Simulation summary

crystal & system & theory & remark & result \\
\hline
the gas-phase protolysis RuF5 + N2H4 → Ru(NH2NH)F4 + HF & - & PW6B95-D3(BJ)//ωB97X-D3(BJ) & the same calculation in ωB97M-V missed its lab check on transition metals' reaction enthalpies; spin-contaminated & reaction enthalpy ΔH$_{r}$ (298 K) -195.3 kJ mol⁻¹ \\
oxidative addition MoBr$_{4}$(g) + H$_{2}$(g) → MoH$_{2}$Br$_{4}$(g) & - & CCSD(T)//ωB97X-D3(BJ) & the same calculation in ωB97M-V missed its lab check on transition metals' reaction enthalpies & reaction enthalpy ΔH$_{r}$ (298 K) 126.4 kJ mol⁻¹ \\
the gas-phase oxidative addition Ru(CO)4 + Si2H6 → Ru(SiH3)2(CO)4 & - & r²SCAN-D4//ωB97X-D3(BJ) & the same calculation in ωB97M-V missed its lab check on transition metals' reaction enthalpies & reaction enthalpy ΔH$_{r}$ (298 K) -171.2 kJ mol⁻¹ \\
gas-phase reaction Ta(OtBu)5 + H2S → Ta(OtBu)4(SH) + tBuOH & - & ωB97M-V//PBE0-D3(BJ) & not checked against measurements & ΔrH(298 K) 20.8 kJ mol⁻¹; Gibbs free energy change of the reaction at 298 K and 1 bar 9 kJ mol⁻¹; Gibbs free energy change of the reaction at 500 K and 1 bar 0.0 kJ mol⁻¹; Gibbs free energy change of the reaction at 700 K and 1 bar -11 kJ mol⁻¹ \\
the gas-phase insertion Ti(N(CH3)2)2Cl2 + SiH2 → Ti(N(CH3)2)2(SiH2Cl)Cl & - & PW6B95-D3(BJ)//ωB97X-D3(BJ) & the same calculation in ωB97M-V missed its lab check on transition metals' reaction enthalpies & reaction enthalpy ΔH$_{r}$ (298 K) -155.8 kJ mol⁻¹ \\
gas-phase reaction Si(CH3)3(OCH(CH2N(CH3)2)(CH3)) → Si(CH3)3(OC(CH2)(CH3)) + HN(CH3)2 & - & rev-vdW-DF2//PBE0-D3(BJ) & not checked against measurements & heat of reaction, ΔH, at 298 K 56.3 kJ mol⁻¹ \\
gas-phase reaction Ga(NEtMe) → Ga(NHMe) + C2H4 & - & ωB97M-V//PBE0-D3(BJ) & not checked against measurements & ΔrH(298 K) 80.8 kJ mol⁻¹; Gibbs free energy change of the reaction at 298 K and 1 bar 32 kJ mol⁻¹; Gibbs free energy change of the reaction at 500 K and 1 bar -2 kJ mol⁻¹; Gibbs free energy change of the reaction at 700 K and 1 bar -35 kJ mol⁻¹ \\
ligand-exchange pathway from ScBr$_{3}$ + Zn(C$_{2}$H$_{5}$)$_{2}$ to Sc(C$_{2}$H$_{5}$)Br$_{2}$ + Zn(C$_{2}$H$_{5}$)Br in the gas phase & - & ωB97M-V//ωB97X-D3(BJ) & not checked against measurements & reaction enthalpy ΔH$_{r}$ (298 K) 14.6 kJ mol⁻¹; reaction Gibbs free energy (T = 100 °C, p = 1 bar) 10.5 kJ mol⁻¹; reaction Gibbs free energy (T = 200 °C, p = 1 bar) 9.2 kJ mol⁻¹; reaction Gibbs free energy (T = 300 °C, p = 1 bar) 7.9 kJ mol⁻¹; reaction Gibbs free energy (T = 400 °C, p = 1 bar) 6.6 kJ mol⁻¹ \\
gas-phase reaction cod → cyclo[CH2CH2CHCHCH2CHCHCH] + H & cod: 1,5-cyclooctadiene & r²SCAN+rVV10//PBE0-D3(BJ) & not checked against measurements & heat of reaction, ΔH, at 298 K 327.1 kJ mol⁻¹ \\
the gas-phase oxidative addition MoCp(CO)(NO) + SiH2Cl2 → MoH(SiHCl2)Cp(CO)(NO) & - & PW6B95-D3(BJ)//ωB97X-D3(BJ) (ωB97X-V for some structures) & the same calculation in ωB97M-V missed its lab check on transition metals' reaction enthalpies; the bond is only partly broken in the product & reaction enthalpy ΔH$_{r}$ (298 K) -171.8 kJ mol⁻¹ \\
gas-phase reaction MoO2Br2 + B(OH)(OSiH3)2 → MoO(OB(OSiH3)2)(OH)Br2 & second reactant: a molecular model of boron's hydroxyl; surface modeled: silica & PBE0-D3(BJ)//ωB97X-D3(BJ) & not checked against measurements & reaction enthalpy ΔH$_{r}$ (298 K) -3.1 kJ mol⁻¹ \\
gas-phase reaction SiH2(CH3)2 → SiHCH3 + CH4 & - & r²SCAN+rVV10//PBE0-D3(BJ) & not checked against measurements & heat of reaction, ΔH, at 298 K 239.3 kJ mol⁻¹ \\